| crystal | functional | remark | result |
|---|---|---|---|
| single In adatom at a square-microfacet (A-type) step on the Au(111) surface | transition-state theory on r2SCAN+rVV10 | this method missed its lab check on barriers; only a scale, as the barrier is under 3 kT | single-path rate of terrace migration by hopping at 25 °C 5.8e+10 s⁻¹; single-path rate of terrace migration by hopping at 100 °C 1e+11 s⁻¹; single-path rate of terrace migration by hopping at 250 °C 2e+11 s⁻¹; single-path rate of terrace migration by hopping at 400 °C 2.8e+11 s⁻¹ |
| single nickel adatom at the B-type step edge, with its triangular microfacet, on iridium (111) | transition-state theory on RPBE with r2SCAN+rVV10's prefactor | the same calculation in r2SCAN+rVV10 missed its lab check on barriers | single-path rate of terrace migration by hopping at 25 °C 1.4e+09 s⁻¹; single-path rate of terrace migration by hopping at 100 °C 6.5e+09 s⁻¹; single-path rate of terrace migration by hopping at 250 °C 3.7e+10 s⁻¹; single-path rate of terrace migration by hopping at 400 °C 9.7e+10 s⁻¹ |
| single bismuth adatom at the B-type step edge, with its triangular microfacet, on hafnium (0001) | transition-state theory on PBEsol | the same calculation in r2SCAN+rVV10 missed its lab check on barriers | single-path rate of terrace migration by hopping at 25 °C 1.4e+10 s⁻¹; single-path rate of terrace migration by hopping at 100 °C 3.3e+10 s⁻¹ |
| a single Ta adatom at an A step (with a square microfacet) of Rh(111) | transition-state theory on RPBE with PBEsol's prefactor | the same calculation in r2SCAN+rVV10 missed its lab check on barriers; the adatom is metastable, as it's lower once it enters or rearranges the surface | single-path rate of terrace migration by hopping at 25 °C 790000 s⁻¹; single-path rate of terrace migration by hopping at 100 °C 1.6e+07 s⁻¹; single-path rate of terrace migration by hopping at 250 °C 4.8e+08 s⁻¹; single-path rate of terrace migration by hopping at 400 °C 3.2e+09 s⁻¹ |
| a single Fe adatom at a B step (with a triangular microfacet) of Ti(0001) | transition-state theory on RPBE with PBEsol's prefactor | the same calculation in r2SCAN+rVV10 missed its lab check on barriers; the adatom is metastable, as it's lower once it enters or rearranges the surface; functionals disagree on its spin; only a scale, as the barrier is under 3 kT | single-path rate of terrace migration by hopping at 400 °C 2.3e+11 s⁻¹ |
| a single Rh adatom at an A step (with a square microfacet) of Ag(111) | transition-state theory on RPBE with r2SCAN+rVV10's prefactor | the same calculation in r2SCAN+rVV10 missed its lab check on barriers; the adatom is metastable, as it's lower once it enters or rearranges the surface; only a scale, as the barrier is under 3 kT | single-path rate of terrace migration by hopping at 250 °C 1.5e+11 s⁻¹; single-path rate of terrace migration by hopping at 400 °C 2.5e+11 s⁻¹ |